First-principles data

At the PBEsol level, a neutral Sc vacancy defect (site 2 of 2) in Sc3Te4 [Pbam, orthorhombic] (Sc-rich limit, 28-atom supercell) shows a formation enthalpy of 2.46 eV.

At the HSE06+D3(BJ) level, a neutral Pt vacancy defect (next to 2 S, 3 Se and 1 Te) in Pt5S2Se6Te2 [Cm, monoclinic] (vs. pure elements, 30 atoms/cell) (remark: doubtful: it includes the strain energy of another functional's geometry) shows a formation enthalpy of 3.69 eV.